Calculated properties

formula  symmetry  case  functional  remark  result
amorphous ZrO2 on an amorphous Al2O3 substrate  -  O atom (bonded to 3 Al at 1.76 to 1.90 Å; 2.8 Å from the defect's centre; 2.7 Å into the amorphous Al2O3 from the interface) at an O vacancy (charge +2; 4.2 Å into the amorphous Al2O3 from the interface) in a stack  r2SCAN ΔSCF on HSE06 geometries  atoms' shifts narrowly missed their lab check; one small model of the interface; includes a wider rearrangement of the stack  core-level O 1s binding-energy shift (relative to the same atom without the defect) 0.93 eV
CuCl2(001)  -  reaction Cu* + Cl* + Hdmae(g) → Cu(dmae)* + HCl(g) (dmae = 2-dimethylaminoethoxide) at a top Cu atom (originally bonded to 4 Cl), 1.67 nm² slab cell  RPBE//r2SCAN+rVV10  not checked against measurements; a lower magnetic state may exist; its electronic state is in doubt  reaction energy of the ligand's uptake 0.84 eV
interstitial O near the interfaces of the Hf0.5Zr0.5O2/SiO2 stack on Si(001)  -  1.5 Å into the amorphous SiO2 from interface 2, the first interface of SiO2 with Hf0.5Zr0.5O2, bonded to 1 O + 1 Si at charge 0, bonded to 2 Si at charge -2  HSE06  one site in one model; one charge is only metastable; the defect moves or rebonds away from this site; its depth differs with its charge; this method missed its lab check; includes rebonding  mass-weighted displacement ΔQ between the charge states (0/-1) 6.1 amu^½ Å
sphalerite (zinc sulphide)  -  vanadium atom occupying a Zn lattice site, overall spin moment 2 μB when the defect charge is +1, 3 μB when it is 0  DD-r2SCAN  -  transition level above valence band (+1/0) 1.90 eV; transition level below conduction band (+1/0) 2.03 eV
BH* + * → B* + H* on Rh(100), with * a surface site  -  -  rev-vdW-DF2  the saddle is mainly another motion than the bond's breaking  B-H distance in the transition state (breaking bond) 1.41 Å; magnitude of the transition state's imaginary frequency (rigid slab) 177 cm-1; net Bader charge on the adsorbate in the transition state 0.11 e; zero-point correction to the forward barrier -0.01 eV
reaction intermediate of RuCl2(CO)2 + N2H4 → Ru(NH2)2Cl2(CO)2 (oxidative addition, gas phase)  -  singlet state, old and new bonds both present  ωB97X-D3(BJ)  -  N-N distance (bond that the reaction breaks) 1.44 Å; N-N Mayer bond order (bond that the reaction breaks) 1.08; Ru-N distance (bond that the reaction forms) 2.11 Å; Ru-N Mayer bond order (bond that the reaction forms) 0.36
gaseous Ta(NEt2)  -  name: (diethylamido)tantalum  binary-encounter-Bethe (BEB) theory on G0W0 levels//ωB97X-D3(BJ)  not checked against measurements  electron-impact ionization rate coefficient (Maxwellian electrons, kT = 2 eV) 3.2e-15 m³/s; electron-impact ionization rate coefficient (Maxwellian electrons, kT = 3 eV) 1.4e-14 m³/s; electron-impact ionization rate coefficient (Maxwellian electrons, kT = 5 eV) 5.5e-14 m³/s; electron-impact ionization rate coefficient (Maxwellian electrons, kT = 10 eV) 2e-13 m³/s
beta-silicon carbide  -  point defect Ni_Si, 3C polytype, charge +1, spin 1/2, about C3v symmetry, nucleus: C with 3 Si at 1.88 Å and 1 Ni at 1.93 Å, 1.93 Å from the atom with the most spin  HSE06  -  principal ¹³C hyperfine value (smallest in size) 38.2 MHz; principal ¹³C hyperfine value (middle in size) 38.2 MHz; principal ¹³C hyperfine value (largest in size) 122 MHz; core-polarization part of the isotropic ¹³C hyperfine coupling -30.2 MHz
monoclinic HfO2  P21/c  Mg on Hf's site next to interstitial Cu, charge +1, atom: O with 1 Cu at 1.82 Å, 2 Hf at 2.16 to 2.23 Å and 1 Mg at 2.24 Å, 1.8 Å from the defect  HSE06 ΔSCF on r2SCAN geometries  such values missed their lab check  core-level O 1s binding-energy shift (relative to the same site in the perfect crystal) 0.80 eV; core-level O 1s binding-energy shift (relative to the mean over O's sites in the perfect crystal) 0.54 eV
bixbyite In2O3  Ia-3  Hf on In's site next to a vacancy of O, on the In site with 6 O neighbours at a mean 2.19 Å, net spin 0 μB at charge +3 and 1 μB at charge +2  HSE06  the pair isn't bound at some charges  mass-weighted displacement ΔQ between the charge states (+3/+2) 2.80 amu^½ Å; largest displacement of an atom between the charge states (+3/+2) 0.17 Å
Si vacancy near the interface of SiO2 on the (11-20) face of 4H-SiC  -  0.7 Å into 4H-SiC from interface 1, site bonded to 3 C + 1 O  HSE06  one site in one model; a metastable level; this method missed its lab check  vertical level above valence band of 4H-SiC (charge -2 to -3) 3.49 eV; relaxation energy after the vertical transition (charge -2 to -3) 0.44 eV; vertical level above valence band of 4H-SiC (charge -3 to -2) 2.62 eV; relaxation energy after the vertical transition (charge -3 to -2) 0.43 eV; mass-weighted displacement ΔQ between the charge states (-2/-3) 1.0 amu^½ Å
an extra Si atom in amorphous Ru80P20  -  relaxed from the largest voids, mean over sites  PBEsol on r2SCAN geometries  not checked against measurements; a learned potential made the glass; some hops end in hardly any well; other atoms move most in some hops  solution energy at the easiest hop's saddle (against bulk Si) 0.10 eV